Simulation summary

formula; symmetry; case; functional; remark; result
Ga4SiO8; C2/m; +4.5% biaxial strain in the (001) plane, other dimensions held; r2SCAN+D4; -; "mean electronic relative permittivity 3.632; long-wavelength refractive index (mean over directions) 1.906"
Au2InSn; R3m; -; DFT (r2SCAN); -; volume 23.1 Å³/atom
AgAuCs2K2Sb2; P-1, No. 2; -; r2SCAN+D3(BJ)-ATM; -; hole mass (harmonic mean over directions) 3.165 m_e
AlAu2Cu9; P-3m1, No. 164; -; DFT (PBEsol); -; volume 12.6 Å³/atom
AgZnInS3; Cm; on the lattice of AgCdInS3; HISS+SOC; -; calculated smallest direct gap 1.953 eV
LaY5Al4; P4/mmm; -; PET-OMat-S (machine-learned potential); -; "shear modulus (Hill average) 27.68 GPa; Young's modulus (Hill average) 69.85 GPa; elastic constant C11 70.04 GPa; elastic constant C12 37.06 GPa; elastic constant C13 42.63 GPa; elastic constant C33 56.71 GPa"
B2GaP3; Imm2, No. 44; -; DFT (PBEsol); -; electron effective mass 0.32 m_e
Al2As3Ga2P; Amm2, No. 38; in the Ga2Al2PSb3 lattice; TASK; -; calculated smallest direct gap 1.188 eV
AsBaO6V; P312, No. 149; -; r2SCAN+D3(BJ); -; hole mass (harmonic mean over directions) 2.035 m_e
SSe2Sn2; Pm, No. 6; -; hybrid DFT (HSE06); doubtful: it includes the strain energy of another functional's geometry; energy of mixing from Sn2Se3 and Sn2S3 in the R-3m structure 4.834 meV/atom
Al2Se4Zn; P-42m, No. 111; -; DFT (r2SCAN); -; formation energy -0.98 eV/atom
CdI2-type S2Si; -; uniaxial [11-20] strain of +1%, laterally clamped; vdW-DF3-opt2; -; "energy relative to the unstrained cell 1.094 meV/atom; uniaxial stress, positive in tension 1.915 GPa"